{"formula": "Sr2MgNi4Sn3", "sg": "P-4m2", "xc": "r2SCAN", "ρ × λ (worst axis) [×10⁻¹⁶ Ω m²]": 24.2}
{"formula": "Ba₃CaAm₂O₉", "sg": "P-3m1", "xc": "r2SCAN", "2p orbital population per O atom (occupied states)": 4.9, "oxygen 2p band centre (filled states only, valence band top at zero) [eV]": -2.39}